Calculated properties

compound, symmetry, system, method, remark, result
θ-Al2O3, C2/m, "F on O's site next to Mg on Al's site, charge -1, spin 1/2, on the O site with 3 Al at a mean 1.83 Å and the Al site with 6 O at a mean 1.93 Å, about C1 symmetry, nucleus: O with 2 Al at 1.74 to 1.79 Å and 1 Mg at 1.99 Å, 3.46 Å from the atom with the most spin", r2SCAN on HSE06 geometries, this charge is never the stable one, ¹⁷O NQCC -1.98 MHz; net spin within the atom's Voronoi cell 0.054 electrons
clean c-TaN(100) with a distorted structure, -, "Cl atom (bonded to Ta of the surface; one of 2 alike) of reacted SOCl2 (split into OS (on Ta) and 2 × Cl (on Ta)), surface coverage 0.65 nm⁻²", PBEsol ΔSCF on r2SCAN+rVV10 geometries, "its lab check passed, but had no case like this; the thin slab distorts; the surface is metastable, as it has a lower form; the slab is probably too thin, so it may be 0.4 eV off; other products may be lower", "Cl 2p3/2 core-level binding energy (CLBE, Fermi-level reference, aligned to one measured peak) 198.28 eV"
Al3Hf, I4/mmm, "0.2 at.% excess Al, D022 structure", PBEsol + transition-state theory with r2SCAN vibrations, the same calculation in r2SCAN missed its lab check on diffusion in compounds; a lower path may exist, "Arrhenius activation energy of the c-axis mass-transport diffusion coefficient of Hf (not the tracer coefficient) at 300 °C 4.71 eV; lg D of Hf parallel to c at 100 °C, mass-transport diffusivity rather than tracer diffusivity, D in cm² s⁻¹ -65.4; lg D of Hf parallel to c at 300 °C, mass-transport diffusivity rather than tracer diffusivity, D in cm² s⁻¹ -43.2; lg D of Hf parallel to c at 400 °C, mass-transport diffusivity rather than tracer diffusivity, D in cm² s⁻¹ -37.1"
the intermediate in the aqueous oxidation of the Si-H bond of Si(SiH3)3-H (a cluster model of silicon) by HO2⁻, -, "1 further explicit water, etchant at 1 mol/L, multistep oxidation; at this point: adduct", ωB97M-V/SMD//B3LYP-D4, -, Wiberg index of the scissile Si–H bond to the leaving group 0.71; IAO charge on the central Si atom 0.25 e; IAO charge on the leaving H -0.28 e; Wiberg bond order of the new Si–O bond 0.34
"hydroxylated α-cristobalite SiO2(101) (single silanols, 4.9 OH/nm²)", -, "reaction O-AlCl(OH)* + H2O → O-Al(OH)2* + HCl (co-reactant's ligand exchange; following O-H* + AlCl3 → O-AlCl2* + HCl and then O-AlCl2* + H2O → O-AlCl(OH)* + HCl; the grafted Al is bonded to one O and one OH of the surface), simulation cell of area 1.63 nm²", r2SCAN+rVV10, -, E_HOMO − E_vac of the slab before the reaction step -8.03 eV; E_LUMO − E_vac of the slab before reaction -1.67 eV; vacuum-referenced highest occupied level of the reacted slab once any volatile product has desorbed -7.58 eV; slab LUMO energy relative to vacuum after the reaction step (any gaseous product removed) -1.38 eV
gas-phase dissociative electron attachment e⁻ + P(NEtMe)2(OH) → P(NEtMe)(OH)⁻ + NEtMe, -, -, PBE0-D3(BJ)//ωB97X-D3(BJ), not checked against measurements, reaction threshold energy from thermochemistry at 0 K 2.45 eV
non-crystalline In–Ga–Zn oxide with [In]:[Ga]:[Zn] = 1:4:1, -, "Zn atom (bonded to 4 O at 1.92 to 2.07 Å), quenched structure 6, no defects", LAK on r2SCAN geometries, such values missed their lab check; a learned potential made the glass, ⁶⁷Zn quadrupolar coupling constant C_Q -20.9 MHz
cubic boron nitride (BN), "F-43m, cubic", "Ti substitutional on B, most stable geometry for each charge state", r2SCAN, not checked against measurements, "(-1/0) acceptor level above the valence band 4.80 eV; dε(0/-1)/dP, referenced to the VBM 7 meV/GPa; pressure coefficient of the (0/-1) transition level relative to the conduction band, as depth below the CBM -4 meV/GPa"
bare Al(111), -, "Cl atom (in Cl4Ta; bonded to Ta; one of 2 alike) of the adsorbed product of the step TaCl5 → TaCl4* + Cl*, coverage 0.91 per nm²", RPBE ΔSCF on r2SCAN+rVV10 geometries, "its lab check passed, but had no case like this; the product may have lower forms", "Cl 2p3/2 core-level binding energy (CLBE, Fermi-level reference, aligned to one measured peak) 198.48 eV"
pristine Pt(111) slab, -, "band of the Hf-Cl stretch of Cl bonded to Hf (2 modes per cell) at the reacting site after the step HfCl4 → HfCl3* + Cl*, simulation cell of 1.1 nm²", PBEsol, the product may have lower forms, ⟨d⟩ of the stretching bonds 2.321 Å
reaction Ni(iPr-dad)2(g) + 6 N2H4(g) → Ni(s) + 16 HCN(g) + 20 H2(g), -, "iPr-dad: 1,4-diisopropyl-1,4-diazabutadiene", ωB97M(2) with measured sublimation enthalpies, the same calculation in ωB97M-V missed its lab check, ΔH_298K for the reaction 16.72 eV
single Co atom adsorbed on Zn(0001), -, -, PBEsol, "the same calculation in r2SCAN+rVV10 missed its lab check on metal adatoms; the adatom is metastable, as it's lower once it enters or rearranges the surface; functionals disagree on its spin", energy change on adsorbing an isolated atom on the surface (negative if bound) -3.051 eV
beta-Si3N4, P63/m, "Bi on Si's site, charge 0, spin 1/2, about Cs symmetry, nucleus: Si with 4 N at 1.67 to 1.75 Å, 1.67 Å from the atom with the most spin, mean of 2 alike", PBEsol on HSE06 geometries, this charge is never the stable one, net spin within the atom's Voronoi cell 0.006 electrons
"C interstitial near the interface of SiO2 on the (0001) and (000-1) faces of 4H-SiC, model 3", -, "depth 5.0 Å in a-SiO2 from interface 2 with the C face (000-1) of 4H-SiC, bonding 1O+1Si (charge +2) and 1O+2Si (charge -2)", r2SCAN, one site in one model; one charge is only metastable; includes a wider rearrangement of the stack; the same calculation in HSE06 missed its lab check, position of the +1/0 charge transition level relative to the valence-band maximum of 4H-SiC -0.33 eV; position of the 0/-1 charge transition level relative to the valence-band maximum of 4H-SiC 3.03 eV
α-Ga2O3 (R-3c) with Ti on 1.56% of the Ga sites (6.5×10²⁰ cm⁻³), -, "periodic array of neutral dopants, at the undoped r2SCAN lattice, site symmetry 1, no spin-orbit coupling", LAK on r2SCAN geometries, "not checked against measurements; another form is close in energy, and other methods may prefer it", "centroid of the lowest majority-spin Ti d-derived conduction-band level above the VBM 4.96 eV; bottom edge of the lowest Ti d level (majority spin) in the CB relative to the VBM 4.91 eV; top of the lowest titanium d level, majority spin, in the conduction band, above the valence band edge 5.01 eV; occupation of the lowest majority-spin Ti d state in the CB 0.0 %; localisation on the Ti atom of the lowest majority-spin Ti d band in the conduction band 86 %"
SiHCl3* dissociation into SiCl3* and H* on Si-terminated TaSi2(10-12) with 15.7 preadsorbed F atoms per nm², -, A = 1.53 nm², harmonic transition-state theory on optB88-vdW//rev-vdW-DF2, "the same calculation in rev-vdW-DF2 missed its lab check on clean surfaces' barriers; the surface itself rearranges; the layer rearranges into a lower form than its reference; the layer has a lower arrangement that the search missed; counts from the reactant's rearranged layer; the top may be too high, as its layer is in a higher form than the reactant's; the search may have missed a lower arrangement of the layer; may include a further rebuilding of the surface; may be too fast, as any rise to the separated fragments isn't counted", lg(k_fwd/s⁻¹) at 200 °C -8.2; lg(k_fwd/s⁻¹) at 300 °C -4.6; lg(k_fwd/s⁻¹) at 400 °C -2.1
gaseous MnCp(CO)2(CNMe), -, name: dicarbonyl(cyclopentadienyl)(methyl isocyanide)manganese, ωB97M-V//ωB97X-D3(BJ), the ion is at best metastable, C 2p weight in the excess-electron MO of the relaxed anion 52 %; Mn 3d weight in the excess-electron MO of the relaxed anion 28 %; N 2p weight in the excess-electron MO of the relaxed anion 9 %; C 2s weight in the excess-electron MO of the relaxed anion 5 %; rms radius of the anion orbital holding the extra electron after geometry relaxation 1.9 Å
TeO2 in non-crystalline form, -, "reaction Te-O + NH3 → Te-NH2 + H-O of one molecule with one Te-O bond, one typical bond, r = 1.99 Å, θ(Te–O–Te) = 126°, nearest neighbors of attacked Te: 4 O, of leaving O: 2 Te", r2SCAN+rVV10, "barely checked against measurements; a learned potential made the glass; probably about 0.2 eV too low, to judge by coupled cluster on molecules; a higher saddle may lie on the way", transition state energy E_TS (referenced to the free gas and pristine glass) 1.10 eV; reaction barrier measured from the molecule's most stable state beside the bond 1.37 eV
tetragonal AlTiN2, "I41/amd, tetragonal", "vacancy-mediated migration of Fe, ordered alloy, substitutional on the N site, paired with a N vacancy", optB86b-vdW on r2SCAN geometries, the same calculation in r2SCAN missed its lab check; a lower path may be missing, activation energy of diffusion at a fixed vacancy concentration 2.26 eV
H-terminated Si(100)-(2×1) (one H per dimer atom) after addition of 2.5 HF per nm², -, "recoil ejection of F from the surface, one trajectory with 5.077 eV imparted along the outward normal to the topmost atom, F, held to the surface by 1 F-Si bond, 1.18 nm² surface cell at 0 K", r2SCAN molecular dynamics, "may be off, as the trajectory didn't conserve energy well", potential energy change ΔV at 7.81 fs along the trajectory 1.12 eV; potential energy change ΔV at 16.73 fs along the trajectory 2.33 eV; potential energy change ΔV at 51.23 fs along the trajectory 3.19 eV; potential energy change ΔV at 67.73 fs along the trajectory 3.33 eV; potential energy change ΔV at 148.73 fs along the trajectory 2.80 eV; potential energy change ΔV at 282.23 fs along the trajectory 3.80 eV
hafnium zirconate (HfZrO4), "Pc, monoclinic", "Al substitutional on Zr adjacent to an Y substitutional on Zr, polar orthorhombic phase, Hf and Zr in alternate (001) planes, charge -1, spin 1/2, about C1 symmetry, nucleus: O with 1 Al at 2.00 Å, 1 Zr at 2.06 Å and 1 Hf at 2.17 Å, 2.3 Å from the atom with the most spin", r2SCAN on HSE06 geometries, this charge is never the stable one; in a test radical the isotropic part was over 25% off the all-electron value, ¹⁷O isotropic hyperfine coupling constant -58.0 MHz; anisotropic part b of the ¹⁷O hyperfine interaction (A∥ = a_iso + 2b) -41.4 MHz
am-InGaZnO4, -, "Ga atom (bonded to 5 O; 3.29 Å from the defect) at an O vacancy (charge +2; the missing O was bonded to 2 In and 2 Ga; nearest metals In at 2.2 Å, Ga at 2.3 Å, Ga at 2.4 Å, In at 2.7 Å and Ga at 3.3 Å)", HSE06 on r2SCAN geometries, such values missed their lab check; a learned potential made the glass, ⁷¹Ga quadrupolar coupling constant C_Q 15.7 MHz
dissociation of adsorbed HI into adsorbed H and I on Si-terminated CoSi2(111), -, -, RPBE//rev-vdW-DF2, not checked against measurements, ΔE of reaction with adsorbates at infinite separation -1.26 eV
monoclinic (P21/c) HfO2 with La on 12.5% of the cation sites and F on 6.25% of the anion sites, -, "stress-free, one quasi-random Hf28La4O60F4 cell", r2SCAN+rVV10, not checked against measurements, Hill-averaged bulk modulus 194 GPa; G_VRH 84 GPa